Compound; Symmetry; Case; Method; Remark; Calculated Eg (direct) [eV]
In2Al4P3Sb3; P-4m2; on the lattice of Ga2Al4P3Sb3; HSE06; -; 1.095
CsF₆Rb₂Y; Fm3̄m; -; HSE06; -; 7.315
Bi₂NiRuTi₂; I4̄2d; (001) biaxial strain, ε = +1.6%; PBEsol; -; 0.542
C₁₀H₁₀Cl₂CdN₆O₂; P1̄; (001) biaxial strain, ε = -1.2%; LAK; -; 3.044
GeIn₂O₆Zn; R3; -; WC; -; 1.611
Ba₂S₆SeSn; Pmn2₁; -; mTASK; -; 1.635
Cd₃Pb₂Se₆Sn; P3m1; -; MS-PBEl; doubtful: the gap is so narrow that the bands may be crossed or inverted; 0.535
GaInSe₃TeZn; P1; +2.4% strain along the [100] axis, no transverse cell relaxation; HLE17; -; 1.532